Computed values

alpha-VSr₂O₄ in I4/mmm, tetragonal was studied in r2SCAN (remark: the magnetic order is undecided), where its magnetic moment equals 0.1 μ_B/atom.
Within r2SCAN, monoclinic BiLa₃O₆ in P2₁/m, monoclinic (remark: with spin-orbit coupling) is found to have an energy relative to the most stable decomposition products of 47 meV per atom.
Within an optimally tuned hybrid (PBE-based), tetragonal Al₂SbAs in I-42d, tetragonal is found to have a tuned percentage of short-range HF exchange of 29.9 % and a second central moment of the Wannier function used in the tuning procedure of 3.81 Å².
Within r2SCAN, Hf2NbFe8Al in P3m1 is found to have a highest magnetic moment on any atom of 2.47 Bohr magnetons, a μ_0M of 1.05 T, a modulus of the electron spin polarization P(E_F) of 2 % and an energy advantage of parallel spin alignment over the best alternative arrangement of 27 meV per magnetic atom.
tetragonal CrBaN₂ in I-42d, tetragonal was studied in r2SCAN, where its mass per unit volume equals 5.75 g/cc, its energy relative to the most stable decomposition products equals 176 meV per atom, its E_coh equals 4.60 eV per atom and its Fermi-level density of states equals 0.21 per eV per atom.
Within AFQMC on cohesion (against r²SCAN), schiavinatoite (NbBO₄) is found to have a change in cohesive energy on going from DFT to auxiliary-field QMC of 0.01 eV per atom.
orthorhombic Ag₂GeSeS₂ in Cmc2₁, orthorhombic was studied in HSE06, where its calculated band-gap energy equals 1.5 eV.
Within r2SCAN, the (10-1) surface of monoclinic Ti₆C₃O₂ in C2/m, monoclinic is found to have a surface energy σ of 1.8 J/m2.
Within r²SCAN+rVV10, orthorhombic Ga₂Mo in Fddd, orthorhombic is found to have a mass per unit volume of 8.67 g/cc, an energy relative to the most stable decomposition products of 83 meV per atom, an E_coh of 4.13 eV per atom and a Fermi-level density of states of 0.41 per eV per atom.
Within the RPA on formation and cohesion (on r²SCAN's orbitals), AlN in F-43m is found to have a formation energy in the random phase approximation of -1.59 eV per atom and a cohesive energy in the random-phase approximation of 5.59 eV per atom. Experiment gives AlN (hexagonal, P63mc) a formation enthalpy of -318 kJ/mol, or -1.648 eV/atom (298 K). Experiment gives AlN (wurtzite, P63mc) a cohesive energy of 5.8 eV per atom.
Within r²SCAN+rVV10, monoclinic Li₄P₂O₈·4H₂O in P2₁/c, monoclinic is found to have a mass per unit volume of 2.02 g/cc, an energy relative to the most stable decomposition products of 60 meV per atom and an E_coh of 4.28 eV per atom.
Within r²SCAN+rVV10, trigonal CaSb₄Te₇ in P-3m1, trigonal is found to have a bulk modulus B_0 of 32 GPa.
Within r2SCAN, the (103) surface of tetragonal NiTi₂ in I4/mmm, tetragonal (no spin) is found to have a work function φ of 4.2 eV.
chalcopyrite GaCuTe₂ in I-42d, tetragonal was studied in r2SCAN, where its shear modulus equals 28 GPa and its Young's modulus equals 72 GPa. Experiment gives GaCuTe2 (I-42d) a Young's modulus of 60.4 GPa (chalcopyrite, ultrasound).
Within r2SCAN, ThCr2Si2-type Co₂BaAs₂ is found to have a highest magnetic moment on any atom of 1.13 Bohr magnetons, a μ_0M of 0.00 T, a modulus of the electron spin polarization P(E_F) of 0.00 % and an energy advantage of parallel spin alignment over the best alternative arrangement of -8 meV per magnetic atom.
The (100) surface of tetragonal CaRb₂F₄ in I4/mmm, tetragonal was studied in r²SCAN+rVV10, where its surface energy σ equals 0.4 J/m2.